First-principles data

monoclinic La3Co2C3 (Pm)
functional: DFT-r2SCAN
magnetic moment: 0.00 μB per atom

monoclinic WAs2 (C2/m)
functional: r2SCAN+rVV10
magnetic moment: 0.00 μB per atom

orthorhombic CsBiMoSe5 (Pmna)
functional: DFT-r2SCAN
magnetic moment: 0.00 μB per atom

monoclinic TiO(SO3) (P2_1/c)
functional: r2SCAN+U+rVV10
magnetic moment: 0.00 μB per atom